gaseous Ru(PF3)2, name: bis(trifluorophosphine)ruthenium
functional: binary-encounter-Bethe (BEB) theory on Hartree-Fock orbitals with an ωB97M-V threshold
remark: not checked against measurements; Hartree-Fock's electronic state may differ from DFT's; a ground state's spin is unsure
total electron-impact ionization cross section Q_ion(8 eV): 0.0256 Å²
total electron-impact ionization cross section Q_ion(10 eV): 0.212 Å²
total electron-impact ionization cross section Q_ion(12 eV): 0.713 Å²
total electron-impact ionization cross section Q_ion(15 eV): 1.74 Å²
total electron-impact ionization cross section Q_ion(20 eV): 3.64 Å²
total electron-impact ionization cross section Q_ion(30 eV): 8.10 Å²

gaseous AlH(NMe3), name: hydrido(trimethylamine)aluminium
functional: binary-encounter-Bethe (BEB) theory on Hartree-Fock orbitals with an ωB97M-V threshold
remark: not checked against measurements
total electron-impact ionization cross section Q_ion(8 eV): 0.988 Å²
total electron-impact ionization cross section Q_ion(10 eV): 2.22 Å²
total electron-impact ionization cross section Q_ion(12 eV): 3.26 Å²
total electron-impact ionization cross section Q_ion(15 eV): 4.74 Å²
total electron-impact ionization cross section Q_ion(20 eV): 7.63 Å²
total electron-impact ionization cross section Q_ion(30 eV): 11.7 Å²

gaseous MgMe, name: methylmagnesium
functional: binary-encounter-Bethe (BEB) theory on Hartree-Fock orbitals with an ωB97M-V threshold
remark: not checked against measurements
total electron-impact ionization cross section Q_ion(8 eV): 0.534 Å²
total electron-impact ionization cross section Q_ion(10 eV): 1.26 Å²
total electron-impact ionization cross section Q_ion(12 eV): 2.05 Å²
total electron-impact ionization cross section Q_ion(15 eV): 3.15 Å²
total electron-impact ionization cross section Q_ion(20 eV): 4.77 Å²
total electron-impact ionization cross section Q_ion(30 eV): 6.40 Å²

gaseous Ta(NEt2), name: (diethylamido)tantalum
functional: binary-encounter-Bethe (BEB) theory on Hartree-Fock orbitals with an ωB97M-V threshold
remark: not checked against measurements; its ionization threshold is unsure; Hartree-Fock's electronic state may differ from DFT's
total electron-impact ionization cross section Q_ion(8 eV): 0.547 Å²
total electron-impact ionization cross section Q_ion(10 eV): 1.86 Å²
total electron-impact ionization cross section Q_ion(12 eV): 3.21 Å²
total electron-impact ionization cross section Q_ion(15 eV): 5.29 Å²
total electron-impact ionization cross section Q_ion(20 eV): 9.25 Å²
total electron-impact ionization cross section Q_ion(30 eV): 14.6 Å²

gaseous LaBr, name: lanthanum monobromide
functional: binary-encounter-Bethe (BEB) theory on Hartree-Fock orbitals with an ωB97M-V threshold
remark: not checked against measurements; its ionization threshold is unsure; Hartree-Fock's electronic state may differ from DFT's; a ground state's spin is unsure; spin-contaminated
total electron-impact ionization cross section Q_ion(8 eV): 2.23 Å²
total electron-impact ionization cross section Q_ion(10 eV): 3.67 Å²
total electron-impact ionization cross section Q_ion(12 eV): 5.17 Å²
total electron-impact ionization cross section Q_ion(15 eV): 7.42 Å²
total electron-impact ionization cross section Q_ion(20 eV): 9.78 Å²
total electron-impact ionization cross section Q_ion(30 eV): 11.7 Å²

gaseous InMe2(OH2), name: aquadimethylindium
functional: binary-encounter-Bethe (BEB) theory on Hartree-Fock orbitals with an ωB97M-V threshold
remark: not checked against measurements
total electron-impact ionization cross section Q_ion(8 eV): 0.403 Å²
total electron-impact ionization cross section Q_ion(10 eV): 0.963 Å²
total electron-impact ionization cross section Q_ion(12 eV): 1.66 Å²
total electron-impact ionization cross section Q_ion(15 eV): 2.86 Å²
total electron-impact ionization cross section Q_ion(20 eV): 5.52 Å²
total electron-impact ionization cross section Q_ion(30 eV): 9.17 Å²

gaseous Hf(NMe2)4, name: tetrakis(dimethylamido)hafnium (TDMAH)
functional: binary-encounter-Bethe (BEB) theory on Hartree-Fock orbitals with an ωB97M-V threshold
remark: not checked against measurements; Hartree-Fock's electronic state may differ from DFT's
total electron-impact ionization cross section Q_ion(8 eV): 0.178 Å²
total electron-impact ionization cross section Q_ion(10 eV): 1.24 Å²
total electron-impact ionization cross section Q_ion(12 eV): 2.61 Å²
total electron-impact ionization cross section Q_ion(15 eV): 5.56 Å²
total electron-impact ionization cross section Q_ion(20 eV): 12.9 Å²
total electron-impact ionization cross section Q_ion(30 eV): 24.0 Å²

gaseous Ni(CO)3(CNMe), name: tricarbonyl(methyl isocyanide)nickel
functional: binary-encounter-Bethe (BEB) theory on Hartree-Fock orbitals with an ωB97M-V threshold
remark: not checked against measurements; its ionization threshold is unsure; Hartree-Fock's electronic state may differ from DFT's
total electron-impact ionization cross section Q_ion(8 eV): 0.0403 Å²
total electron-impact ionization cross section Q_ion(10 eV): 0.227 Å²
total electron-impact ionization cross section Q_ion(12 eV): 0.560 Å²
total electron-impact ionization cross section Q_ion(15 eV): 1.25 Å²
total electron-impact ionization cross section Q_ion(20 eV): 3.47 Å²
total electron-impact ionization cross section Q_ion(30 eV): 8.51 Å²

gaseous SiH2(NiPr2), name: (diisopropylamido)dihydridosilicon
functional: binary-encounter-Bethe (BEB) theory on Hartree-Fock orbitals with an ωB97M-V threshold
remark: not checked against measurements
total electron-impact ionization cross section Q_ion(8 eV): 0.259 Å²
total electron-impact ionization cross section Q_ion(10 eV): 0.671 Å²
total electron-impact ionization cross section Q_ion(12 eV): 1.17 Å²
total electron-impact ionization cross section Q_ion(15 eV): 2.85 Å²
total electron-impact ionization cross section Q_ion(20 eV): 7.56 Å²
total electron-impact ionization cross section Q_ion(30 eV): 14.7 Å²

gaseous Al(NMe3), name: (trimethylamine)aluminium
functional: binary-encounter-Bethe (BEB) theory on Hartree-Fock orbitals with an ωB97M-V threshold
remark: not checked against measurements
total electron-impact ionization cross section Q_ion(8 eV): 3.23 Å²
total electron-impact ionization cross section Q_ion(10 eV): 4.82 Å²
total electron-impact ionization cross section Q_ion(12 eV): 6.06 Å²
total electron-impact ionization cross section Q_ion(15 eV): 7.50 Å²
total electron-impact ionization cross section Q_ion(20 eV): 10.1 Å²
total electron-impact ionization cross section Q_ion(30 eV): 13.6 Å²

gaseous Zr(NMe2), name: (dimethylamido)zirconium
functional: binary-encounter-Bethe (BEB) theory on Hartree-Fock orbitals with an ωB97M-V threshold
remark: not checked against measurements; Hartree-Fock's electronic state may differ from DFT's; a ground state's spin is unsure
total electron-impact ionization cross section Q_ion(8 eV): 1.43 Å²
total electron-impact ionization cross section Q_ion(10 eV): 2.82 Å²
total electron-impact ionization cross section Q_ion(12 eV): 4.14 Å²
total electron-impact ionization cross section Q_ion(15 eV): 5.78 Å²
total electron-impact ionization cross section Q_ion(20 eV): 8.36 Å²
total electron-impact ionization cross section Q_ion(30 eV): 11.6 Å²

gaseous Nb(NtBu)(NEt2), name: (tert-butylimido)(diethylamido)niobium
functional: binary-encounter-Bethe (BEB) theory on Hartree-Fock orbitals with an ωB97M-V threshold
remark: not checked against measurements; Hartree-Fock's electronic state may differ from DFT's; a ground state's spin is unsure
total electron-impact ionization cross section Q_ion(8 eV): 0.504 Å²
total electron-impact ionization cross section Q_ion(10 eV): 1.30 Å²
total electron-impact ionization cross section Q_ion(12 eV): 2.53 Å²
total electron-impact ionization cross section Q_ion(15 eV): 5.31 Å²
total electron-impact ionization cross section Q_ion(20 eV): 11.9 Å²
total electron-impact ionization cross section Q_ion(30 eV): 21.4 Å²

gaseous Si(NEt2), name: (diethylamido)silicon
functional: binary-encounter-Bethe (BEB) theory on Hartree-Fock orbitals with an ωB97M-V threshold
remark: not checked against measurements
total electron-impact ionization cross section Q_ion(8 eV): 0.648 Å²
total electron-impact ionization cross section Q_ion(10 eV): 1.25 Å²
total electron-impact ionization cross section Q_ion(12 eV): 2.13 Å²
total electron-impact ionization cross section Q_ion(15 eV): 3.68 Å²
total electron-impact ionization cross section Q_ion(20 eV): 7.15 Å²
total electron-impact ionization cross section Q_ion(30 eV): 12.1 Å²

gaseous Re(NMe2), name: (dimethylamido)rhenium
functional: binary-encounter-Bethe (BEB) theory on Hartree-Fock orbitals with an ωB97M-V threshold
remark: not checked against measurements; Hartree-Fock's electronic state may differ from DFT's
total electron-impact ionization cross section Q_ion(8 eV): 0.296 Å²
total electron-impact ionization cross section Q_ion(10 eV): 1.04 Å²
total electron-impact ionization cross section Q_ion(12 eV): 1.94 Å²
total electron-impact ionization cross section Q_ion(15 eV): 3.48 Å²
total electron-impact ionization cross section Q_ion(20 eV): 6.31 Å²
total electron-impact ionization cross section Q_ion(30 eV): 10.1 Å²

gaseous Fe(C4H6)(CO), name: (butadiene)(carbonyl)iron
functional: binary-encounter-Bethe (BEB) theory on Hartree-Fock orbitals with an ωB97M-V threshold
remark: not checked against measurements; Hartree-Fock's electronic state may differ from DFT's; spin-contaminated
total electron-impact ionization cross section Q_ion(8 eV): 0.116 Å²
total electron-impact ionization cross section Q_ion(10 eV): 0.628 Å²
total electron-impact ionization cross section Q_ion(12 eV): 1.21 Å²
total electron-impact ionization cross section Q_ion(15 eV): 2.22 Å²
total electron-impact ionization cross section Q_ion(20 eV): 4.76 Å²
total electron-impact ionization cross section Q_ion(30 eV): 9.10 Å²

gaseous ZnMe(CH2Ph), name: (benzyl)(methyl)zinc
functional: binary-encounter-Bethe (BEB) theory on Hartree-Fock orbitals with an ωB97M-V threshold
remark: not checked against measurements
total electron-impact ionization cross section Q_ion(8 eV): 0.0111 Å²
total electron-impact ionization cross section Q_ion(10 eV): 0.669 Å²
total electron-impact ionization cross section Q_ion(12 eV): 1.68 Å²
total electron-impact ionization cross section Q_ion(15 eV): 3.76 Å²
total electron-impact ionization cross section Q_ion(20 eV): 8.15 Å²
total electron-impact ionization cross section Q_ion(30 eV): 14.5 Å²